Fe₂SSe [No. 187], at a pressure of 2 GPa / LDA / electronic density of states near the Fermi level (within about 0.2 eV) 0.918 states/eV per atom / average vF 2.749 10⁵ m/s
PtNiSi2 [Pmn21], +4.5% biaxial strain in the (010) plane, other dimensions held / LDA / electronic density of states near the Fermi level (within about 0.2 eV) 0.366 states/eV per atom
nickel monoaluminide (NiAl) [No. 38], initial structure: Pm / revPBE / electronic density of states near the Fermi level (within about 0.2 eV) 0.525 states/eV per atom / total-energy difference E − E_Amm2 0.47 meV/atom
HfZr₃CN₃ [No. 38], -3.6% [001] uniaxial strain, lateral dimensions fixed / AM05 / electronic density of states near the Fermi level (within about 0.2 eV) 0.250 states/eV per atom
PtCo3Ge2Si2 [Pm] / WC / electronic density of states near the Fermi level (within about 0.2 eV) 0.406 states/eV per atom
strontium zirconium telluride (SrZrTe₆), freestanding sheet, biaxial in-plane strain ε = +2.4% / GGA-PBEsol / electronic density of states near the Fermi level (within about 0.2 eV) 0.448 states/eV per atom / mean normal membrane stress (tension positive) 3.983 N/m
cadmium sodium oxide (CdNaO₂) [No. 123] / GGA-PBE / electronic density of states near the Fermi level (within about 0.2 eV) 1.047 states/eV per atom / average vF 1.847 10⁵ m/s / Hill-averaged shear modulus GH 40.95 GPa / Young's modulus (Voigt–Reuss–Hill average) 106.7 GPa / second-order elastic constant C11 142.2 GPa / second-order elastic constant C12 86.98 GPa
copper indium tin antimonide (Cu₂In₂SnSb) [No. 115], +3% equibiaxial strain in (001) / GGA-PBEsol / electronic density of states near the Fermi level (within about 0.2 eV) 0.350 states/eV per atom / total energy per atom referenced to zero strain 15.49 meV/atom / avg. in-plane stress (+ = tension) 3.736 GPa
sodium gallium sulfide (NaGaS₂) [No. 187], lattice fixed to that of InGaS₂ / PBE+rVV10L / electronic density of states near the Fermi level (within about 0.2 eV) 0.636 states/eV per atom
Pt₆GeSi₂ [No. 189] / GGA-PBE / electronic density of states near the Fermi level (within about 0.2 eV) 0.221 states/eV per atom
RbSbP₂ [No. 227] / r²SCAN / electronic density of states near the Fermi level (within about 0.2 eV) 0.929 states/eV per atom
SbTe4 [P4/mcc] / revTPSS (remark: doubtful) / electronic density of states near the Fermi level (within about 0.2 eV) 0.340 states/eV per atom
lanthanum zinc aluminum arsenide (LaZn₂AlAs) [No. 129] / GGA-PBEsol / electronic density of states near the Fermi level (within about 0.2 eV) 0.312 states/eV per atom
cupric oxide (CuO) [No. 131] / LDA / electronic density of states near the Fermi level (within about 0.2 eV) 0.540 states/eV per atom / average vF 3.063 10⁵ m/s
intermetallic CoCuSn₂ [No. 164], -1.5% equibiaxial strain in (11-20) / GGA-PBEsol / electronic density of states near the Fermi level (within about 0.2 eV) 0.622 states/eV per atom / average vF 5.544 10⁵ m/s / total energy per atom referenced to zero strain 4.347 meV/atom / avg. in-plane stress (+ = tension) -2.551 GPa
B2 CaTl / revPBE / electronic density of states near the Fermi level (within about 0.2 eV) 0.529 states/eV per atom / average vF 9.116 10⁵ m/s / Drude plasma energy ħω_p averaged over directions 6.331 eV / ρ0λ averaged over transport directions 11.87 10⁻¹⁶ Ω m²
palladium tin germanide (Pd₂SnGe) [No. 31], -3% [100] uniaxial strain, lateral dimensions fixed / r²SCAN / electronic density of states near the Fermi level (within about 0.2 eV) 0.225 states/eV per atom / total energy per atom referenced to zero strain 8.063 meV/atom / longitudinal stress in uniaxial tension (+) or compression (−) -4.691 GPa
Ti₂V₂Si₃Hf [No. 6] / GGA-PBEsol / electronic density of states near the Fermi level (within about 0.2 eV) 0.808 states/eV per atom
WTiSi2 [Pmm2] / GGA-PBE / electronic density of states near the Fermi level (within about 0.2 eV) 0.409 states/eV per atom / average vF 5.862 10⁵ m/s
hafnium tin sulfide (HfSnS₄) [No. 115], at a pressure of 1.5 GPa / r2SCAN+rVV10 / electronic density of states near the Fermi level (within about 0.2 eV) 0.062 states/eV per atom
intermetallic CuMg [No. 221], +0.75% shear, axes [001] and [110] / r2SCAN+D3(BJ) / electronic density of states near the Fermi level (within about 0.2 eV) 0.273 states/eV per atom / average vF 12.08 10⁵ m/s / total energy per atom referenced to zero strain 0.254 meV/atom / τ_shear 0.479 GPa
intermetallic Pt₂CuAl₅ [No. 6], +1.5% equibiaxial strain in (010) / GGA-PBE / electronic density of states near the Fermi level (within about 0.2 eV) 0.297 states/eV per atom
hcp Ag [P63/mmc] / LDA / electronic density of states near the Fermi level (within about 0.2 eV) 0.285 states/eV per atom
B1 erbium antimonide / GGA-PBE / electronic density of states near the Fermi level (within about 0.2 eV) 3.739 states/eV per atom / average vF 0.791 10⁵ m/s / spin polarization near the Fermi level -88.36 % / maximum spin magnetic moment on a single atom 2.557 μB [experiment: ordered moment 7 μB (for Er)]
Pd₄GeSi [No. 187], at a pressure of 3 GPa / revPBE / electronic density of states near the Fermi level (within about 0.2 eV) 0.496 states/eV per atom
hafnium titanium nitride (HfTi₃N₄) [No. 65], +0.75% shear, axes [100] and [010] / r²SCAN / electronic density of states near the Fermi level (within about 0.2 eV) 0.407 states/eV per atom / total energy per atom referenced to zero strain 0.296 meV/atom / τ_shear 1.238 GPa
HfSTe [No. 160], lattice fixed to that of MoSTe / PBE+D3(BJ) / electronic density of states near the Fermi level (within about 0.2 eV) 0.852 states/eV per atom / average vF 3.399 10⁵ m/s / second-order elastic constant C11 61.40 GPa / second-order elastic constant C12 119.8 GPa / second-order elastic constant C13 52.55 GPa / second-order elastic constant C33 165.4 GPa
GePb₃C₃Sn [No. 25] / LAK / electronic density of states near the Fermi level (within about 0.2 eV) 0.148 states/eV per atom
intermetallic Fe₃PtPd₄ [No. 123] / LDA / electronic density of states near the Fermi level (within about 0.2 eV) 0.907 states/eV per atom / spin polarization near the Fermi level -51.60 % / maximum spin magnetic moment on a single atom 2.957 μB
intermetallic Ni₃Au₃Sn₂ [No. 6], lattice fixed to that of Ni₃Cu₃Sn₂ / GGA-PBEsol / electronic density of states near the Fermi level (within about 0.2 eV) 0.488 states/eV per atom
copper (Cu) / GGA-PBEsol / electronic density of states near the Fermi level (within about 0.2 eV) 0.297 states/eV per atom / average vF 10.96 10⁵ m/s / Hill-averaged shear modulus GH 58.58 GPa / Young's modulus (Voigt–Reuss–Hill average) 157.1 GPa / second-order elastic constant C11 204.4 GPa / second-order elastic constant C12 144.6 GPa [experiment: shear modulus 46 GPa (99.90% pure), Young's modulus 117 GPa (hard temper), C11 170 GPa (fcc, single crystal, 298 K), C12 123 GPa (fcc, single crystal, 298 K)]
VSnO4 [Cmmm] / GGA-PBEsol / electronic density of states near the Fermi level (within about 0.2 eV) 0.316 states/eV per atom / spin polarization near the Fermi level 99.99 % / maximum spin magnetic moment on a single atom 1.000 μB